formula	symmetry	method	result
monoclinic C₂H₈Cl₂CuN₄	C2/c, No. 15	r2SCAN+rVV10	electron mass (along b) 42 m_e; electron mass (at 11° from a) 43 m_e
triclinic C₁₂H₁₄O₂	P-1, No. 2	r2SCAN+rVV10	electron mass (at 19° from [110]) 1.5 m_e; electron mass (at 2° from [1−10]) 11 m_e
Be2I3Cl	Cm	r2SCAN+rVV10	electron mass (at 19° from [10−1]) 0.71 m_e; electron mass (along b) 0.86 m_e; electron mass (at 24° from [101]) 1.3 m_e
FeIn2Te3Se	P1	r2SCAN+rVV10	electron mass (at 9° from c) 1.0 m_e; electron mass (at 17° from a) 1.5 m_e; electron mass (at 6° from the normal to the ac plane) 8.2 m_e
monoclinic Rb₂NaUBr₆	P2₁/c, No. 14	r2SCAN+U	electron mass (at 11° from the normal to the ab plane) 38 m_e
GeMoO4	I41md	r2SCAN+U	electron mass (in the ab plane) 0.73 m_e; electron mass (along c) 2.0 m_e
monoclinic Cs₃Ca₂NpSe₆	C2/m, No. 12	r2SCAN+rVV10	electron mass (along a) 1.4 m_e; electron mass (along b) 15 m_e
triclinic CH₄BaN₆O₄	P-1, No. 2	r2SCAN+rVV10	electron mass (at 14° from [011]) 5.5 m_e; electron mass (at 14° from [110]) 17 m_e; electron mass (at 15° from [101]) 44 m_e
tetragonal LiAl₂PN₄	I-42m, No. 121	DFT (r2SCAN)	electron mass (in the ab plane) 0.41 m_e; electron mass (along c) 0.40 m_e
C13H9FN4O4	P-1	r2SCAN+rVV10	electron mass (at 12° from [110]) 5.0 m_e; electron mass (at 6° from [1−10]) 7.8 m_e; electron mass (at 7° from the normal to the ab plane) 37 m_e
rhombohedral CaMgSbI	R-3m, No. 166	r2SCAN+rVV10	electron mass (in the ab plane) 0.28 m_e; electron mass (along c) 2.4 m_e
monoclinic Er(SeO₃)F	P2₁/c, No. 14	DFT (r2SCAN)	electron mass (at 8° from the normal to the bc plane) 1.0 m_e; electron mass (along b) 1.7 m_e; electron mass (at 8° from c) 3.7 m_e
rhombohedral HgCd₂O₃	R-3m, No. 166	DFT (r2SCAN)	electron mass (in the ab plane) 0.22 m_e; electron mass (along c) 0.18 m_e
monoclinic K₂MnHf₂Se₆	C2/m, No. 12	r2SCAN+rVV10	electron mass (along a) 0.57 m_e; electron mass (along b) 0.74 m_e; electron mass (normal to the ab plane) 2.5 m_e
triclinic Sr₇Ca₂Al₃O₁₂F₃	P1, No. 1	DFT (r2SCAN)	electron mass (at 21° from [11−1]) 0.43 m_e; electron mass (across that direction) 0.44 m_e
K3VO3S	P21/m	DFT (r2SCAN)	electron mass (along b) 4.5 m_e; electron mass (at 12° from a) 7.1 m_e; electron mass (at 12° from the normal to the ab plane) 11 m_e